crystal & space group & system & functional & remark & result & experiment \\
\hline
trigonal actinium oxide (Ac$_{2}$O$_{3}$) & P$\bar{3}$m1 & - & rMGGAC & - & computed E$_{g}$^dir 4.485 eV & - \\
orthorhombic Hg$_{4}$Se$_{3}$S & Amm2 & pressurized to 4 GPa & SG4 & - & volume per atom 27.5 Å³/atom & - \\
monoclinic rubidium yttrium bismuth telluride (Rb$_{2}$YBiTe$_{4}$) & P2/m & - & PBEsol & - & ε$_{s}$ 18.4 & - \\
tetragonal Y$_{5}$RuAl$_{4}$ intermetallic & P4/mmm & - & HSEsol & - & near-Fermi-level density of states (DOS, window half-width ≈ 0.2 eV) 0.265 states/eV per atom & - \\
orthorhombic scandium indium aluminum nitride (Sc$_{4}$InAlN$_{6}$) & Amm2 & - & TM & doubtful & hole eff. mass (directional harmonic avg.) 0.348 m_e & - \\
VRu3B & Pm-3m & - & SevenNet-0 (machine-learned potential) & - & E$_{form}$ -0.03 eV/atom & - \\
rhombohedral MgCd$_{3}$Se$_{3}$S & R3m & - & r²SCAN & - & E$_{form}$ -0.96 eV/atom & - \\
tetragonal Pd$_{5}$Au intermetallic & P4/mmm & - & PBEsol & - & volume per atom 15.0 Å³/atom & - \\
HfNbMoN3 & P312 & - & HISS & - & volume per atom 10.6 Å³/atom & - \\
zinc-blende InSb & F$\bar{4}$3m & +2.4% strain applied along the [001] axis & HSE06 & - & computed E$_{g}$ 0.18 eV & unstrained InSb (zincblende, F-43m): band gap 0.18 eV (298 K) \\
MgCd2Zn2Se5 & Imm2 & - & r²SCAN & - & E$_{form}$ -0.92 eV/atom & - \\
Ag2Si & P4/nmm & - & vdW-DF2 & - & E$_{form}$ 0.40 eV/atom & - \\
Ba3MgO & Pm-3m & - & AM05 & - & VRH Poisson's ratio 0.348; longitudinal acoustic velocity (polycrystalline average) 3.259 km/s; v$_{t}$ (polycrystal) 1.573 km/s; θ$_{D}$ from elastic constants 163.3 K & - \\
rhombohedral beryllium cadmium zinc sulfide (BeCd$_{2}$ZnS$_{4}$) & R3m & +1.2% strain applied along the [11$\bar{2}$0] axis & r²SCAN & - & ε$_{s}$ 9.6 & - \\
monoclinic MoNbAl$_{6}$ intermetallic & C2/m & - & PBEsol+SOC & - & computed E$_{g}$ 0.00 eV & - \\
rhombohedral LaFeO3 & R-3c & - & LDA+U & - & max. atomic spin moment m$_{s}$ 4.188 Bohr magnetons & LaFeO3 (Pnma): ordered moment 4.6 μB (for Fe) \\
monoclinic silver zinc indium sulfide (AgZnInS$_{3}$) & Cm & - & vdW-DF3-opt1 & - & E$_{form}$ -0.62 eV/atom & - \\
orthorhombic Sr$_{2}$Au$_{3}$Ga intermetallic & Pmm2 & - & HSE06 & - & incompressibility 48 GPa & - \\
orthorhombic PdGa$_{3}$ intermetallic & Cmcm & - & PET-OMat-S (machine-learned potential) & without LO-TO splitting & highest-frequency Γ mode without LO–TO splitting 257 cm^-1 & - \\
tetragonal La$_{2}$Pd$_{2}$PBiO$_{2}$ & P4mm & pressurized to 2.5 GPa & PBEsol & - & volume per atom 18.5 Å³/atom & - \\
monoclinic AgAl$_{6}$ intermetallic & C2/m & at the lattice parameters of CuAl$_{6}$ & BEEF-vdW & - & computed E$_{g}$ 0.00 eV & - \\
KInH2 & Cmcm & - & PBEsol0 & - & θ$_{D}$ from elastic constants 220.7 K & - \\
trigonal scandium indium gallium nitride (Sc$_{3}$In$_{2}$GaN$_{6}$) & P3m1 & - & optPBE-vdW & - & volume per atom 14.7 Å³/atom & - \\
monoclinic Sn$_{2}$TeSe$_{6}$ & C2/m & - & r2SCAN+rVV10 & - & volume per atom 27.0 Å³/atom & - \\